| compound | space group | system | theory | remark | result |
|---|---|---|---|---|---|
| Pt2PdGe | Fmmm | Ag-on-Pt substitution (13-fold site), 1 in every 16 substituted | r2SCAN+rVV10 | - | DOS near EF (about ±0.4 eV) 0.303 states/eV per atom |
| Ta4ZnGaC2 | P-6m2 | Ge-on-Ga substitution, 1 in every 4 substituted | TM | - | DOS near EF (about ±0.4 eV) 0.377 states/eV per atom |
| HfW2MoSi8 | Fmmm | As-on-Si substitution (next to 1 Mo, 5 Si and 4 W), 1 in every 16 substituted | r2SCAN+SOC | - | DOS near EF (about ±0.4 eV) 0.257 states/eV per atom |
| Ti2PtPdGa2 | P-6m2 | Pb substituting for Ga (next to 3 Pd, 2 Pt and 6 Ti), 1 in 12 | r2SCAN meta-GGA | - | DOS near EF (about ±0.4 eV) 0.647 states/eV per atom |
| MnFeGa12 | Amm2 | Si-on-Ga substitution (next to 1 Fe and 10 Ga), 1 in every 24 substituted | r2SCAN+SOC | doubtful: the cells may differ in a second way, such as a distortion that only some of them made, so their differences needn't come from the stated change | DOS near EF (about ±0.4 eV) 0.327 states/eV per atom |
| Ba5La3S8 | R-3m | Br-on-S substitution (next to 4 Ba and 2 La), 1 in every 16 substituted | r2SCAN meta-GGA | - | DOS near EF (about ±0.4 eV) 0.398 states/eV per atom |
| Sr2PtPd3Ga4 | P-4m2 | - | HISS | - | DOS near EF (about ±0.4 eV) 0.395 states/eV per atom |
| NbW3Se5Te3 | P3m1 | neutral Li at an interstitial site, supercell of 36 atoms | r2SCAN+rVV10 | - | DOS near EF (about ±0.4 eV) 0.312 states/eV per atom |
| NbSe4 | C2/c | Bi-on-Nb substitution, 1 in every 6 substituted | DFT (PBEsol) | - | DOS near EF (about ±0.4 eV) 0.281 states/eV per atom |
| Zr2Ta2Se7S | Pm | close dopant pair | vdW-DF3-opt1 | - | DOS near EF (about ±0.4 eV) 0.396 states/eV per atom |
| ZrTiSi4 | P-1 | - | r2SCAN meta-GGA | - | DOS near EF (about ±0.4 eV) 0.268 states/eV per atom |
| Ti2IrCo | R-3m | - | r2SCAN meta-GGA | - | DOS near EF (about ±0.4 eV) 0.518 states/eV per atom; maximum spin magnetic moment on a single atom 1.638 μ_B |
| WTlOBr4 | P-1 | P-on-O substitution, 1 in every 4 substituted | HSE06 hybrid DFT | - | DOS near EF (about ±0.4 eV) 0.302 states/eV per atom |
| Mn2Fe3PtNi2 | Pm | neutral antisite Fe on the Pt sublattice, supercell of 32 atoms | r2SCAN meta-GGA | - | DOS near EF (about ±0.4 eV) 0.652 states/eV per atom; spin polarization ratio near the Fermi energy -52.53 %; net μ_spin per cell 74.84 μ_B; maximum spin magnetic moment on a single atom 3.738 μ_B |
| AgCu2Cl4 | P-42m | Hg substituting for Cu, 1 in 8 | HSE06 hybrid DFT | doubtful: the cells may be in different spin or electronic states, so their differences needn't come from the stated change | DOS near EF (about ±0.4 eV) 0.147 states/eV per atom; spin polarization ratio near the Fermi energy -77.69 %; maximum spin magnetic moment on a single atom 0.580 μ_B |
| RuIr3Co3 | P63/m | neutral Co vacancy, 28-atom cell | DFT (PBEsol) | - | DOS near EF (about ±0.4 eV) 1.349 states/eV per atom; spin polarization ratio near the Fermi energy 3.36 %; net μ_spin per cell 12.07 μ_B; maximum spin magnetic moment on a single atom 1.188 μ_B |
| LaPt4Zn | Cmmm | Hg substituting for Zn, 1 in 6 | r2SCAN+SOC | - | DOS near EF (about ±0.4 eV) 0.432 states/eV per atom |
| YRh4Si2 | P42/mnm | - | DFT-LDA | - | DOS near EF (about ±0.4 eV) 0.665 states/eV per atom |
| Ti5Sn3 | P63/mcm | Au-on-Sn substitution, 1 in every 12 substituted | r2SCAN meta-GGA | - | DOS near EF (about ±0.4 eV) 0.841 states/eV per atom |
| Au8Cu | I4/mmm | neutral O at an interstitial site, supercell of 27 atoms | WC | - | DOS near EF (about ±0.4 eV) 0.275 states/eV per atom |
| WMoSn | I4/mmm | neutral W vacancy, supercell of 30 atoms | HSE06 hybrid DFT | - | DOS near EF (about ±0.4 eV) 0.341 states/eV per atom |
| PdPt3Se8 | R-3 | - | DFT-LDA | - | DOS near EF (about ±0.4 eV) 0.587 states/eV per atom |
| Zr3Ni4Si4 | Immm | - | rVV10 | - | DOS near EF (about ±0.4 eV) 0.420 states/eV per atom |
| Ru3CoRh2Al6 | Cmmm | - | optB88-vdW | - | DOS near EF (about ±0.4 eV) 0.469 states/eV per atom |
| VWMoRu | F-43m | - | DFT (PBEsol) | - | DOS near EF (about ±0.4 eV) 1.002 states/eV per atom |
| SrAl | Cmcm | - | OFR2 | - | DOS near EF (about ±0.4 eV) 0.740 states/eV per atom |
| TaFe4Zn | F-43m | neutral N interstitial, 24-atom cell | r2SCAN meta-GGA | - | DOS near EF (about ±0.4 eV) 0.615 states/eV per atom; spin polarization ratio near the Fermi energy -7.40 %; net μ_spin per cell 28.45 μ_B; maximum spin magnetic moment on a single atom 2.419 μ_B |
| Ru2AgAu3O10 | Pmm2 | - | r2SCAN+D3(BJ) | - | DOS near EF (about ±0.4 eV) 0.159 states/eV per atom |
| La2IrGe3 | P6/mmm | Ru-on-Ir substitution, 1 in every 4 substituted | DFT (PBEsol) | - | DOS near EF (about ±0.4 eV) 0.478 states/eV per atom |
| W5GeSi9 | I4mm | Ti-on-W substitution (site 3 of 5), 20% Ti doping | r2SCAN meta-GGA | - | DOS near EF (about ±0.4 eV) 0.199 states/eV per atom |
| Nb4NiAs | P4/mcc | Ta-on-Nb substitution, 1 in every 16 substituted | r2SCAN meta-GGA | - | DOS near EF (about ±0.4 eV) 0.805 states/eV per atom |
| YSi2 | P6/mmm | Sn substituting for Si, 1 in 16 | DFT (PBEsol) | - | DOS near EF (about ±0.4 eV) 0.508 states/eV per atom |